DFT results

HSE06 run on LiAuSe [Cmcm, no. 63] finished: volume = 25.1 Å³ per atom
PET-MAD-S 1.6 (machine-learned potential) run on Sr4CaCdN2Bi2 [P4/mmm], 2 + 2 superlattice finished: volume = 26.2 Å³ per atom
r2SCAN run on CaMnO2 [Pmmm], 3 + 3 superlattice finished: mean distance from Mn to its 6 nearest neighbours = 2.271 Å
LDA run on CaAu3Ga [I4mm] finished: calculated band gap = 0.00 eV
MACE-MPA-0 (machine-learned potential) run on B82-Zr2Al [P63/mmc] finished: energy of formation = -0.36 eV per atom
r2SCAN run on Ir2Co2SiGe [P4mm, no. 99], 1/1 superlattice (remark: doubtful: the cells may be in different spin or electronic states, so their differences needn't come from the stated change) finished: density of states within about 0.4 eV of the Fermi level = 0.683 states/eV per atom
HSE06 run on NiIrGe2 [Pmc2_1, no. 26], 1/1 superlattice finished: calculated band gap = 0.00 eV
r²SCAN+rVV10 run on TaOF2 [P4/mmm, no. 123] (remark: doubtful: it includes the strain energy of another functional's geometry) finished: energy of formation = -2.98 eV per atom
HSE06 run on LuScMn2Ru2Ge4 [C222, no. 21] finished: density of states within about 0.4 eV of the Fermi level = 0.315 states/eV per atom, spin polarisation near the Fermi level = -0.32 %, largest spin moment on one atom = 3.788 μB
r²SCAN+rVV10 run on SnHgSe2, two-dimensional crystal (remark: doubtful: it includes the strain energy of another functional's geometry) finished: energy of formation = -0.12 eV per atom
LDA run on Sc3PS2 [Immm, no. 71] (remark: doubtful: it includes the strain energy of another functional's geometry) finished: energy of formation = -2.08 eV per atom
r2SCAN run on B2 Mo0.5W0.5 [Pm-3m, no. 221], 1/1 superlattice finished: volume = 15.8 Å³ per atom
LDA run on T-YNbO4 (remark: doubtful: it includes the strain energy of another functional's geometry) finished: energy of formation = -3.63 eV per atom
r²SCAN+D3(BJ) run on NbS2 [R-3m, no. 166] finished: calculated band gap = 0.00 eV [lab value: NbS2 (phase not stated): band gap = 0 eV (a metal, no gap)]
PBEsol run on TaNbMn2Ni4 [P4/mmm, no. 123], 1/1 superlattice finished: volume = 12.2 Å³ per atom
PBEsol run on Hf2As [I4/mmm, no. 139] finished: volume = 18.7 Å³ per atom
WC run on CsZnAs [P6_3/mmc, no. 194] finished: calculated band gap = 0.35 eV
rigid-ion Morse (force field) run on Sr2SiGeO6 [Pmma, no. 51], 2/2 superlattice finished: shear modulus (Hill average) = 99.50 GPa, Young's modulus (Hill average) = 257.3 GPa, Poisson's ratio (Hill average) = 0.293, longitudinal speed of sound in a polycrystal = 7.721 km/s, transverse speed of sound in a polycrystal = 4.178 km/s, elastic Debye temperature = 627.3 K
PBEsol+D3(BJ) run on ordered Ba0.5Ca0.5Ag2 [Pmmm, no. 47], 1/1 superlattice (remark: doubtful: it relaxed to a cell whose proportions differ from the given one's by over 8%) finished: energy of formation = -0.16 eV per atom
r2SCAN run on Pt2InGaSi2 [P21/m], 2 + 2 superlattice finished: mean distance from Ga to its 10 nearest neighbours = 2.852 Å, mean distance from In to its 10 nearest neighbours = 2.914 Å
PBEsol run on AlNbO4 [Fd-3m, no. 227] finished: energy of formation = -2.69 eV per atom
r2SCAN run on CaAu2Sn2 [C2/m, no. 12] finished: density of states within about 0.4 eV of the Fermi level = 0.347 states/eV per atom
r2SCAN run on NiSiGe [P4/nmm, no. 129], 1/1 superlattice finished: density = 6.246 g/cm³, mean distance to the nearest neighbour = 2.377 Å, lattice constant a = 3.901 Å, lattice constant c = 5.569 Å, mean distance from Si to its 4 nearest neighbours = 2.336 Å, mean distance from Ge to its 4 nearest neighbours = 2.460 Å
HSE06 run on PdAg2Se [Cmcm, no. 63] finished: density of states within about 0.4 eV of the Fermi level = 0.099 states/eV per atom
mBEEF run on HfNi4Ag [F-43m, no. 216] (remark: doubtful: it includes the strain energy of another functional's geometry) finished: energy of formation = -0.34 eV per atom
PBEsol run on Ta2VRu [P4/mmm, no. 123] finished: volume = 15.3 Å³ per atom
HSE03+SOC run on ZrNbCN [Pmma, no. 51] finished: volume = 11.5 Å³ per atom
r2SCAN run on SrGa3Al [I4mm, no. 107] finished: volume = 21.3 Å³ per atom
PBEsol run on GdCuSi [P6_3/mmc, no. 194] finished: energy of formation = -0.69 eV per atom
WC run on TaNbAu8Ag2 [P4/mmm, no. 123], 1/1 superlattice finished: density of states within about 0.4 eV of the Fermi level = 0.477 states/eV per atom
MS-PBEl run on VZnAlGa [Pmm2], 2 + 2 superlattice (remark: doubtful: it includes the strain energy of another functional's geometry) finished: energy of formation = -0.19 eV per atom
v2-sregTM run on MnFeB [P4/mbm], 1 + 1 superlattice finished: net moment = 0.71 μB per atom